Computed values

compound; space group; system; method; remark; result; observed
NiGa2ZrN4; P3m1; -; DFT (r2SCAN); -; "crystal density 6.42 g/cm³; formation energy with respect to competing phases 86 meV atom⁻¹; cohesive energy 5.17 eV per atom; electronic density of states at the Fermi level N(E_F) 0.13 per eV per atom"; -
calcite-type vanadium(III) borate; -; -; classical Monte Carlo in a field (on HSE06's couplings and r2SCAN+U's moments); -; "peak isothermal entropy change per unit volume in a 5 T field 94 mJ/(cm³ K); maximum magnetic entropy change for a field change of 5 T 23.3 J/(kg K)"; -
Ni2FeSbO6; R3; (01-12) surface; r2SCAN+U; may be polar; specific surface energy 1.48 J/m^2; -
MgSe (magnesium selenide); P-43m; -; DFT (r2SCAN); -; cell volume per atom 28.9 Å^3/atom; -
HfO(CO3); P-1; -; r2SCAN+rVV10; -; ΔH_f -2.41 eV per atom; -
BaTaAg; Cmmm; -; DFT (r2SCAN); -; magnetic moment 0.00 μB/atom; -
GaTaO2; Pmma; -; DFT (r2SCAN); -; cell volume per atom 14.9 Å^3/atom; -
Zn2As2O7; C2/m; -; DFT (r2SCAN); -; magnetic moment 0.00 μB/atom; -
ZrNbWN5; Pmmn; -; DFT (r2SCAN); -; theoretical smallest valence-to-conduction band separation at the same k-point 1.02 eV; -
CaCu3HfTc3O12; P21/m; -; r2SCAN+U; -; "crystal density 6.88 g/cm³; formation energy with respect to competing phases 21 meV atom⁻¹"; -
Fe2O3 (diiron trioxide); P-1; -; r2SCAN linear response; -; "paramagnetic Curie temperature θ_p from linear-response theory -1388 K; T_C^MFA (linear response) 1319 K; spin-wave stiffness D from linear response 965 meV Å²"; Fe2O3 (α, R-3c): Curie-Weiss temperature = -2940 K (from susceptibility well above the Néel temperature)
Mo3TcO12; P1; -; r2SCAN+U; -; magnetic moment 0.00 μB/atom; -
NaReSiO6; C2/c; -; DFT (r2SCAN); -; theoretical smallest valence-to-conduction band separation at the same k-point 4.62 eV; -
HfVF6; Fm-3m; -; hybrid DFT (HSE06); -; theoretical smallest valence-to-conduction band separation at the same k-point 4.01 eV; -
mohite (dicopper tin trisulfide); -; (110) surface; r2SCAN+rVV10; -; specific surface energy 0.57 J/m^2; -
BaZn4O5; I4/mcm; -; DFT (r2SCAN); -; ΔH_f -1.72 eV per atom; -
HfV2C; P4/nmm; -; DFT (r2SCAN); -; "highest magnetic moment on any atom 1.03 Bohr magnetons; magnetisation μ_0M 0.00 T; modulus of the electron spin polarization P(E_F) 0.00 %"; -
Ti4Mn6AlGe; Amm2; -; DFT (r2SCAN); -; ΔH_f -0.25 eV per atom; -
CaNdNi6; R3m; -; DFT (r2SCAN); -; cell volume per atom 14.5 Å^3/atom; -
ScInS2; P63/mmc; -; hybrid DFT (HSE06); -; theoretical E_gap 0.92 eV; -
HfCo3(01-15); R-3m; -; DFT (r2SCAN); -; vacuum work function 4.10 eV; -
Bi2FeMoO7(010); Cc; -; r2SCAN+rVV10; -; specific surface energy 0.94 J/m^2; -
Sc7Ta2Al7; Fmm2; -; DFT (r2SCAN); -; "crystal density 4.71 g/cm³; formation energy with respect to competing phases 23 meV atom⁻¹; cohesive energy 4.73 eV per atom; electronic density of states at the Fermi level N(E_F) 0.52 per eV per atom"; -
NiAs-type chromium(II) telluride(10-12); -; -; DFT (r2SCAN); -; vacuum work function 4.27 eV; -
PbPdSe; P213; -; DFT (r2SCAN); -; cell volume per atom 22.4 Å^3/atom; -
Y4MgIrSi2; I4/mcm; -; DFT (r2SCAN); -; ΔH_f -0.70 eV per atom; -
WMn2; P63/mmc; -; PBEsol+DMFT at 600 K with a fixed double counting; -; magnetic-ion character at the poorer band edge in DMFT, set to 0 if gapless or if a wide band determines the gap 0.00 %; -
CaW2O6; Pmn21; -; r2SCAN+U; -; incompressibility 163 GPa; -
Rb4Ti2NH2OF15; P1; -; G₀W₀@r2SCAN; -; "smallest vertical quasi-particle gap at the G₀W₀ level with an r²SCAN reference 7.39 eV; energy of the minimum direct gap above E_g in r²SCAN-based G₀W₀ 0.00 eV"; -
PtAuZnGa3; P4/nmm; (101) surface; DFT (r2SCAN); -; specific surface energy 0.93 J/m^2; -
LiMg2NiO4; C2/m; double counting: following, bands: r2scan, kelvin: 600; r2SCAN+DMFT at 600 K, paramagnetic; -; "largest dynamically screened local magnetic moment along a single axis in the paramagnetic phase (DMFT) 0.98 Bohr magnetons; maximum DMFT instantaneous local moment √⟨m_z²⟩ 1.32 Bohr magnetons"; -
MnZn2P2; P-3m1; -; r2SCAN+rVV10; -; "highest magnetic moment on any atom 4.33 Bohr magnetons; magnetisation μ_0M 0.00 T; energy of the lowest non-ferromagnetic order relative to the ferromagnetic state -35.8 meV per magnetic atom"; -